{"formula": "Ti3ZrSb4", "sg": "R3, No. 146", "xc": "r²SCAN", "reflectance at a wavelength of 450 nm [%]": 45, "reflectance at a wavelength of 550 nm [%]": 46, "reflectance at a wavelength of 633 nm [%]": 48, "reflectance at a wavelength of 650 nm [%]": 49}
{"formula": "In3IrSc3Ge2", "sg": "P-62m, No. 189", "xc": "r²SCAN", "reflectance at a wavelength of 450 nm [%]": 52, "reflectance at a wavelength of 550 nm [%]": 46, "reflectance at a wavelength of 633 nm [%]": 50, "reflectance at a wavelength of 650 nm [%]": 50}